DFT results

[PET-OMat-S (machine-learned potential)] In2Ga3As5 (#44): arithmetic mean of the Voigt and Reuss shear moduli = 31.25 GPa, Hill Young's modulus E_H = 78.58 GPa, Poisson's ratio ν_H in the Hill approximation = 0.257, Vickers hardness (empirical model) = 4.719 GPa, polycrystalline P-wave velocity = 4.295 km/s, polycrystalline shear wave velocity = 2.455 km/s
[HSE06+D3(BJ)] WVS3Te (#156): lowest zone-center optical phonon frequency (negative if imaginary) = 44.59 cm⁻¹
[DFT-PBEsol] CaScTaPt2 (#119): DOS near E_F (about ±0.2 eV) = 0.554 states/eV per atom, arithmetic mean of the Voigt and Reuss shear moduli = 40.39 GPa, Hill Young's modulus E_H = 109.3 GPa, elastic constant C11 = 195.7 GPa, elastic constant C12 = 78.24 GPa, elastic constant C13 = 100.8 GPa
[hybrid DFT (HSE06)] NbPd (P4/mmm) (remark: doubtful: it includes the strain energy of another functional's geometry): enthalpy of formation = -0.37 eV/atom